We ran PBEsol on LaYAl2O6 [R32] (+2.4% uniaxial strain along [11-20]) and found that its isotropically averaged refractive index n(λ → ∞) is 2.124.

When chalcopyrite CdSiAs2 [I-42d] is calculated with PBEsol (remark: doubtful), the isotropically averaged refractive index n(λ → ∞) is 3.766.